Calculated properties

crystal & space group & case & functional & remark & result \\
\hline
In3Ga2P2Sb3 & C2 & +0.8% biaxial strain in the (010) plane & PBEsol & without LO-TO splitting & highest Γ-point phonon frequency 327 cm^-1 \\
CdHg2Zn2S5 & I-4m2 & - & HSE06 & - & calculated band gap 1.57 eV \\
GaAlIn4Sc6 & I4/mmm, #139 & - & PBEsol & - & cell volume per atom 20.5 Å^3/atom \\
NbZrN2 & Pmma, #51 & - & HSE06 & - & calculated band gap 0.00 eV \\
InNbTa & I4mm, #107 & - & HSE06 & doubtful: it includes the strain energy of another functional's geometry & formation energy from the elements -0.01 eV per atom \\
V2Hf2CN3 & Cmmm, #65 & - & PET-OMat-S (machine-learned potential) & - & cell volume per atom 10.6 Å^3/atom \\
InGaS3 & Cmc21, #36 & - & rVV10 & - & cell volume per atom 23.1 Å^3/atom \\
GaIr2Mo & P4/mmm, #123 & - & PBEsol & - & directionally averaged resistivity–mean free path product 10.23 10⁻¹⁶ Ω m²; ab-plane ρ × λ 10.19 10⁻¹⁶ Ω m²; ρλ along the c-axis 10.32 10⁻¹⁶ Ω m²; Poisson's ratio from the Hill-averaged bulk and shear moduli 0.297; aggregate compressional wave velocity VP 5.357 km s⁻¹; shear sound speed (polycrystalline) 2.877 km s⁻¹ \\
MoN2 & P-6m2, #187 & -3% biaxial strain in the (0001) plane & r2SCAN & - & calculated band gap 0.97 eV \\
YLaO4 & P1, #1 & +4.5% biaxial strain in the (010) plane & r2SCAN & - & calculated band gap 2.88 eV \\
RhLi3O4 & Cmmm, #65 & - & vdW-DF2 & not the ground state & net magnetization 0.23 Bohr magnetons per atom \\
V3NbTa2AsP5 & Cm, #8 & - & HSE06 & doubtful: it includes the strain energy of another functional's geometry & formation energy from the elements -0.96 eV per atom \\
VHf3C4 & Pm-3m, #221 & - & vdW-DF-cx & - & D(E) averaged from about 0.2 eV below to about 0.2 eV above EF 0.330 states/eV per atom \\
Na2CsSbSe2S2 & Fmm2, #42 & - & SOGGA11 & - & directionally averaged hole effective mass (harmonic mean) 2.246 m0 \\
Al5P3AsSb & R3m, #160 & - & PBEsol & doubtful: differences from other cells or methods may come from unequal k-meshes, smearings or other settings & lowest Γ-point phonon frequency excluding acoustic modes (imaginary reported as negative) 44.95 cm^-1 \\
Ga2TeSe & P-6m2, #187 & +1.2% uniaxial strain along [11-20] & rVV10 & without LO-TO splitting & highest Γ-point phonon frequency 273 cm^-1 \\
Zn4Au5Ag & C2/m, #12 & - & PBEsol & - & D(E) averaged from about 0.4 eV below to about 0.4 eV above EF 0.252 states/eV per atom; maximum phonon frequency at Γ (simulation cell) 185.1 cm^-1 \\
Ga3InP2Sb2 & P3m1, #156 & +1.5% biaxial strain in the (0001) plane & r2SCAN & - & D(E) averaged from about 0.2 eV below to about 0.2 eV above EF 0.033 states/eV per atom; strain-induced change in total energy 5.078 meV per atom; half-trace of the in-plane stress tensor (compression negative) 2.038 GPa \\
Sn2Ru2LaCa & P4mm, #99 & - & PBEsol & - & ab-plane ρ × λ 22.21 10⁻¹⁶ Ω m²; ρλ along the c-axis 30.79 10⁻¹⁶ Ω m²; Poisson's ratio from the Hill-averaged bulk and shear moduli 0.300; aggregate compressional wave velocity VP 3.987 km s⁻¹; shear sound speed (polycrystalline) 2.132 km s⁻¹; elastic-constant Debye temperature TD 246.6 K \\
CuPN2 & I-42d, #122 & +2.25% uniaxial strain along [110] & PET-OMat-S (machine-learned potential) & - & strain-induced change in total energy 3.257 meV per atom; uniaxial stress σ (positive in tension) 4.681 GPa \\
Ga2InP2As & I-4m2, #119 & - & PET-OMat-S (machine-learned potential) & - & VRH shear modulus G 36.58 GPa; Hill Young's modulus EH 92.28 GPa; elastic stiffness c11 120.9 GPa; elastic stiffness c12 25.03 GPa; elastic stiffness c13 47.30 GPa; elastic stiffness c33 98.44 GPa \\
Sr3BaSSe3 & Pmmm, #47 & - & PBEsol & - & static relative permittivity 12.7 \\
IrRuTi4Si4 & C2/m, #12 & - & HISS & - & cell volume per atom 14.3 Å^3/atom \\
CuSrSF & P4/nmm, #129 & - & PBEsol & without LO-TO splitting & highest Γ-point phonon frequency 327 cm^-1 \\